Calculated properties

When Cs4K3RbCd8Sb4As4 (P1) is calculated with DFT (r2SCAN), the mixing energy relative to CsRbCd2SbAs and CsKCd2SbAs in the P1 structure is -0.159 meV per atom.